| crystal | case | functional | remark | result |
|---|---|---|---|---|
| Pca2₁ ZrO$_2$ with Ca on 3.12% and W on 3.12% of the cation sites | 0 GPa, Zr$_{30}$CaWO$_{64}$ quasirandom supercell, single configuration | r2SCAN+rVV10 | - | effective coordination of Ca atoms 6.8; mean Ca bond length 2.301 Å; effective coordination of Zr atoms 6.7; mean Zr bond length 2.144 Å; effective coordination of W atoms 6.2; mean W bond length 1.969 Å |
| BaTiO$_3$-based perovskite alloy with 6 Ca on the Ba sublattice and 6 Hf on the Ti sublattice per 8 formula units | SQS (one configuration), zero-stress relaxation, space group Cc | r2SCAN+rVV10 | not checked against measurements | Ca-site ECoN 6.8; maximum deviation of calcium from its ideal crystallographic position 0.44 Å; mean hafnium–ligand distance 2.073 Å; smallest nearest-neighbor distance around Hf 2.024 Å; Hf-site ECoN 5.9; maximum deviation of hafnium from its ideal crystallographic position 0.11 Å |
| periodic (111) heterostructure of alternating B1-phase MgO and CaO layers | period: 2 + 2 cation planes, stress: zero, space group: R-3m | r2SCAN+rVV10 | not checked against measurements | Ca-site ECoN 6; maximum deviation of calcium from its ideal crystallographic position 0.13 Å; maximum deviation of oxygen from its ideal crystallographic position 0.25 Å |
| calcium-doped Hf$_{0.5}$Zr$_{0.5}$O$_2$, antipolar orthorhombic phase (Pbca), 6.25% of cation sites doped, 3.12% of oxygen sites vacant as compensation | on a (111) polar-phase template at +2% epitaxial strain, in its own energetically favored orientation, one Hf$_{15}$Zr$_{15}$Ca$_2$O$_{62}$ quasirandom configuration | r2SCAN+rVV10 | - | effective coordination of Ca atoms 5.9; mean Ca bond length 2.340 Å; effective coordination of Hf atoms 6.6; mean Hf bond length 2.136 Å; effective coordination of Zr atoms 6.5; mean Zr bond length 2.156 Å |